Task: estimate the RPBE on r²SCAN geometries result for one impact of a neutral 25 eV Ar atom on α-cristobalite SiO2(101) with 4.9 single silanols per nm², after adding 2.5 HCl per nm² (incident along the normal, aimed at a point 0.1 Å from the highest Si atom, on a line that passes 1.16 Å from H 0.5 Å above the top and 0.81 Å from O 0.1 Å below the top, slab at 0 K) (remark: not checked against measurements; a longer run might end differently; one trajectory, not a mean).
Answer: energy of the relaxed post-impact slab and all outgoing species at rest, relative to the initial slab plus the isolated projectile 0.33 eV

Q: What does RPBE on r²SCAN geometries give for one impact of a neutral 25 eV Cl atom on (100)-oriented Si slab with a 2×1 reconstruction and every dimer atom singly terminated by Br (incident along the normal, on a line that passes 0.93 Å from Br 2.1 Å above the top and 0.70 Å from Si at the top, slab at 0 K) (remark: not checked against measurements; one trajectory, not a mean)?
A: The lasting ΔE: relaxed slab with Cl and whatever it lost, at rest, minus pristine slab and free Cl is 3.09 eV.